compound & space group & case & theory & remark & result & expt. \\
\hline
Al5 Ni2 Ru1 Ti2 & #123 & - & HSE06 hybrid DFT & - & density of states within about 0.4 eV of the Fermi energy 0.405 states/eV per atom & - \\
CoPt4Cu7 & P2/m & - & EAM (force field) & - & bulk modulus 167 GPa & - \\
Al5 Ni2 & - & thin film exposing the (001) face, thickness ≈ 10 Å & DFT (PBEsol) & - & cell parameter a 4.723 Å; lattice constant b 12.69 Å; avg. NN distance r$_{NN}$ 2.393 Å; height difference Δz between the highest and lowest atoms 8.601 Å & - \\
CoPd3 & R-3m & - & r2SCAN meta-GGA & - & net magnetic moment μ 0.75 Bohr magnetons per atom & CoPd3 (phase not stated): saturation moment per atom 0.84 μB \\
Al1 B1 Ga4 N4 Sb2 & #8 & - & HSE06 hybrid DFT & doubtful: it includes the strain energy of another functional's geometry & ΔE$_f$ -0.05 eV per atom & - \\
L12 Pt$_3$Al & - & Be$_{Al}$, 1/8 substitution & r2SCAN meta-GGA & - & density of states within about 0.4 eV of the Fermi energy 0.607 states/eV per atom & - \\
BeZn3O4 & Pmn21 & Ga substituting for Zn (site 2 of 2), 1 in 12 & SevenNet-l3i5 (machine-learned potential) & - & substitution energy 0.00 eV & - \\
B2 Sc2 Ta1 & #15 & - & PET-OMat-S (machine-learned potential) & - & θ$_D$^el 413.9 K & - \\